DFT results

Q: What does HSE06, on the structure from r2SCANh give for CaGeO₃ wollastonite?
A: The HSE06 electronic dielectric constant is 2.82.

Task: estimate the HSE06, on the structure from r2SCAN result for Au₈GeS₆ in Pna2₁.
Answer: HSE06 electronic dielectric constant 7.92